Simulation summary

pyridine adsorbed on hydroxylated rutile SnO2(110), with 4.7 terminal OH and 4.7 bridging OH per nm², molecular adsorption, coverage 0.78 nm⁻² by ωB97M-V//r²SCAN+rVV10 (remark: not checked against measurements; depends on the slab's thickness) -> adsorption energy E$_{ads}$ (negative = exothermic) -0.72 eV